formula  space group  functional  result
ZnMnF4  Pnc2, #30  r²SCAN+U  calculated minimum direct energy gap 3.40 eV
GaTa2F11  Ibam, #72  HSE06  calculated minimum direct energy gap 4.53 eV; calculated E_gap with SO coupling 4.39 eV; calculated direct gap Eg,dir with spin-orbit coupling included 4.41 eV
AgN2HO6  C2/c, #15  HSE06  calculated minimum direct energy gap 4.62 eV; calculated E_gap with SO coupling 4.49 eV
SnNb2Te4  P21/c, #14  HSE06  calculated minimum direct energy gap 0.21 eV; calculated E_gap with SO coupling 0.13 eV; calculated direct gap Eg,dir with spin-orbit coupling included 0.18 eV
CoAsO2Cl  P21/m  r²SCAN+U  calculated minimum direct energy gap 2.81 eV
Ag4SCl2  P21/m  HSE06  calculated minimum direct energy gap 2.04 eV; calculated E_gap with SO coupling 1.62 eV
Rb3LiSi4  Pnma, #62  r²SCAN  calculated minimum direct energy gap 1.77 eV
K3VO3Se  R3c  HSE06  calculated minimum direct energy gap 4.25 eV; calculated E_gap with SO coupling 4.16 eV